Computed values

With RPBE//rev-vdW-DF2, we obtain for Mo(CO)6(ads) on Si-terminated t-MoSi2(112) (Cl precoverage = 2.4 nm⁻²) (cell cross-section 1.65 nm^2) (remark: the same calculation in rev-vdW-DF2 missed its lab check on clean surfaces; an adsorbed state may be short-lived; it binds differently on the clean surface) an adsorption energy relative to that on the clean surface (positive = destabilized) of -0.55 eV.